DFT results

1. Heusler Co$_{2}$FeGe in Fm$\bar{3}$m: revPBE mean Fermi velocity 2.893 10⁵ m/s, largest spin moment on one atom 2.811 μB
2. CoZn in P6$_{3}$/mmc: WC (remark: doubtful) mean Fermi velocity 2.553 10⁵ m/s
3. CsCl-type MgPd in Pm$\bar{3}$m: DFT (PBEsol) (remark: doubtful) mean Fermi velocity 8.235 10⁵ m/s
4. Pt$_{3}$Cd in Pm$\bar{3}$m: r2SCAN+rVV10 (remark: doubtful) mean Fermi velocity 4.128 10⁵ m/s
5. L12 MnNi3 in Pm-3m: RPBE (remark: doubtful) mean Fermi velocity 2.535 10⁵ m/s
6. L12 Pt$_{3}$Zn in Pm$\bar{3}$m: DFT (PBEsol) (remark: doubtful) mean Fermi velocity 4.078 10⁵ m/s
7. Ag$_{2}$GaSn in P$\bar{6}$m2: DFT (PBEsol) (remark: doubtful) mean Fermi velocity 9.329 10⁵ m/s
8. Janus PtSSe: PBE+D3(BJ) mean Fermi velocity 4.122 10⁵ m/s
9. InAlNSb in R3m: DFT (PBE) (remark: doubtful) mean Fermi velocity 3.981 10⁵ m/s
10. ZrSSe in R3m: PBE+D3(BJ) mean Fermi velocity 1.797 10⁵ m/s
11. ZrTiN$_{2}$ in P$\bar{6}$m2: DFT (PBEsol) (remark: doubtful) mean Fermi velocity 4.288 10⁵ m/s
12. AuCuSnBi in P3m1: DFT (PBE) (remark: doubtful) mean Fermi velocity 7.937 10⁵ m/s
13. NbMo$_{2}$ in P$\bar{3}$m1: revPBE (remark: doubtful) mean Fermi velocity 7.347 10⁵ m/s
14. HfZrN$_{2}$ in P$\bar{6}$m2: DFT (PBE) (remark: doubtful) mean Fermi velocity 4.740 10⁵ m/s
15. L12-ordered Au$_{3}$Cu: DFT (PBE) (remark: doubtful) mean Fermi velocity 8.138 10⁵ m/s
16. hcp Mg: DFT (PBE) (remark: doubtful) mean Fermi velocity 9.207 10⁵ m/s
17. L10 NiCu: DFT (PBE) mean Fermi velocity 2.812 10⁵ m/s
18. Ti2SiGe in C2/m: DFT-LDA (remark: doubtful) mean Fermi velocity 3.386 10⁵ m/s
19. hcp Co: DFT (PBEsol) (remark: doubtful) mean Fermi velocity 3.471 10⁵ m/s
20. L12 Au3Ni in Pm-3m: DFT (PBEsol) mean Fermi velocity 4.714 10⁵ m/s
21. Ti2SeS in Imm2: DFT (PBEsol) (remark: doubtful) mean Fermi velocity 2.481 10⁵ m/s
22. InBi in P4/nmm: DFT (PBEsol) (remark: doubtful) mean Fermi velocity 6.642 10⁵ m/s
23. SbSe$_{3}$ in P4/mmm: r2SCAN meta-GGA (remark: doubtful) mean Fermi velocity 10.96 10⁵ m/s
24. CoAg in P-6m2: DFT (PBE) mean Fermi velocity 3.410 10⁵ m/s, spin polarisation near the Fermi level -70.57 %, largest spin moment on one atom 1.852 μB
25. IrPt$_{3}$ in P4/mmm: DFT (PBE) (remark: doubtful) mean Fermi velocity 3.181 10⁵ m/s
26. CoNiSnSi in P4mm: DFT (PBE) mean Fermi velocity 3.202 10⁵ m/s
27. GaAl in Aem2: LDA (VWN) (remark: doubtful) mean Fermi velocity 6.893 10⁵ m/s
28. PtTe$_{2}$ in P$\bar{3}$m1: revPBE (remark: doubtful) mean Fermi velocity 5.335 10⁵ m/s
29. SrSi in Cmcm: rev-vdW-DF2 (remark: doubtful) mean Fermi velocity 3.729 10⁵ m/s
30. AgCuAl$_{2}$ in P4mm: SCAN (remark: doubtful) mean Fermi velocity 7.896 10⁵ m/s
31. NaTh$_{3}$ in Pm$\bar{3}$m: r2SCAN+SOC (remark: doubtful) mean Fermi velocity 3.442 10⁵ m/s
32. NiAs-type VP in P63/mmc: r2SCAN meta-GGA (remark: doubtful) mean Fermi velocity 2.420 10⁵ m/s